First-principles data

[PBEsol+SOC] GeSbAs2 [Cm] (remark: doubtful: it includes the strain energy of another functional's geometry): formation energy = 0.03 eV per atom
[PET-OMat-S (machine-learned potential)] tetragonal TiNb2Ru3 intermetallic [P4/mmm]: formation energy = -0.36 eV per atom
[MACE-MPA-0 (machine-learned potential)] MnSn4 [Im-3m]: formation energy = 0.07 eV per atom
[DFT-HSE06] orthorhombic MnPSe [Pmn2_1]: formation energy = 0.05 eV per atom
[r2SCAN+D3(BJ)-ATM] tetragonal potassium magnesium tin sulfide (K2MgSnS4) [I-42m]: formation energy = -1.32 eV per atom
[DFT (LDA)] hexagonal Ta2Al intermetallic [P6_3/mmc]: formation energy = -0.11 eV per atom [lab value: Ta2Al (P42/mnm): formation enthalpy -34.2 kJ/mol (298 K, Knudsen effusion mass spectrometry)]
[AM05] tetragonal tin cadmium selenide (SnCd4Se5) [I-4] (remark: doubtful: it includes the strain energy of another functional's geometry): formation energy = -0.48 eV per atom
[DFT-HSE06] tetragonal FePtMnNi5 intermetallic [P4/mmm]: formation energy = -0.28 eV per atom
[rVV10] monoclinic nickel aluminum fluoride (NiAlF6) [C2/m]: formation energy = -2.61 eV per atom
[DFT-r2SCAN] tetragonal lithium gadolinium platinum germanide (LiGdPtGe2) [I-4m2]: formation energy = -0.87 eV per atom
[DFT-r2SCAN] orthorhombic TaPSe [Immm]: formation energy = -0.76 eV per atom
[DFT-r2SCAN] monoclinic tin lead chloride (Sn3PbCl8) [Cm]: formation energy = -1.19 eV per atom
[PET-OMat-S (machine-learned potential)] monoclinic rubidium barium thorium selenide (Rb2BaThSe4) [P2/m]: formation energy = -1.68 eV per atom
[DFT-PBEsol] tetragonal rubidium chromium hydride (Rb2CrH5) [P4/mmm] (remark: not the ground state): formation energy = -0.11 eV per atom
[DFT-HSE06] orthorhombic LaNi3Rh2 intermetallic [Cmmm]: formation energy = -0.31 eV per atom
[TM] HfPtS3Se [Cm] (remark: doubtful: it includes the strain energy of another functional's geometry): formation energy = -0.92 eV per atom
[optPBE-vdW] monoclinic In4N2PAs [Cm]: formation energy = 0.10 eV per atom
[DFT (LDA)] GaAl4As4Sb [I-4m2]: formation energy = -0.38 eV per atom
[DFT-PBEsol] cubic Mg6GeO8 [Fm-3m]: formation energy = -2.60 eV per atom
[DFT-HSE06] monoclinic GaPV2O8 [C2/m]: formation energy = -2.10 eV per atom
[DFT-PBEsol] monoclinic PbLi2GeSe3S [Cm]: formation energy = -0.75 eV per atom
[MACE-MPA-0 (machine-learned potential)] hexagonal GaTi4B2S [P-6m2]: formation energy = -0.78 eV per atom
[SCAN+rVV10] rhombohedral SnGe2C5 [R3m] (remark: doubtful: it includes the strain energy of another functional's geometry): formation energy = 1.04 eV per atom
[DFT-r2SCAN] tetragonal Ru2CoAl3 intermetallic [P4/mmm]: formation energy = -0.65 eV per atom